r2SCAN + harmonic transition-state theory run on WC (P-6m2, no. 187), migration of the S interstitial, resting configuration: S substituting for C, displaced C atom pushed off its site, maximum-diffusivity direction within the (001) plane, P_S2 = 1 bar, dilute solution assumed, no compound formed (remark: not checked against measurements; the small cell strains the saddle, raising its energy; a lower path may have been missed) finished: log10 of the permeability in atoms/(m s) (100 °C) = -113.0, log10 of the permeability in atoms/(m s) (400 °C) = -54.9, log10 of the permeability in atoms/(m s) (800 °C) = -28.0
r2SCAN+rVV10 + harmonic transition-state theory on rescaled r2SCAN geometries and vibrations run on IrSi (Pnma, no. 62), migration of the Cl interstitial, parallel to [010] (fastest direction), Cl2 pressure of 1 bar, dilute-solution approximation, ignoring compound precipitation (remark: not checked against measurements; the small cell strains the interstitial, raising its energy; the small cell strains the saddle, raising its energy) finished: log10 of the permeability in atoms/(m s) (100 °C) = -61.4, log10 of the permeability in atoms/(m s) (400 °C) = -26.4, log10 of the permeability in atoms/(m s) (800 °C) = -10.1
r2SCAN + harmonic transition-state theory run on Pd (Fm-3m, no. 225), migration of the F interstitial, P_F2 = 1 bar, hypothetical dilute solution with compound formation suppressed (remark: not checked against measurements; run without spin, though r2SCAN would give the crystal moments) finished: log10 of the permeability in atoms/(m s) (100 °C) = 2.2, log10 of the permeability in atoms/(m s) (400 °C) = 9.6, log10 of the permeability in atoms/(m s) (800 °C) = 13.1
r2SCAN+rVV10 + harmonic transition-state theory on rescaled r2SCAN geometries and vibrations run on RhAl (Pm-3m, no. 221), migration of the Br interstitial, P_Br2 = 1 bar, hypothetical dilute solution with compound formation suppressed (remark: not checked against measurements; the small cell strains the interstitial, raising its energy; the small cell strains the saddle, raising its energy) finished: log10 of the permeability in atoms/(m s) (100 °C) = -120.1, log10 of the permeability in atoms/(m s) (400 °C) = -58.8, log10 of the permeability in atoms/(m s) (800 °C) = -30.3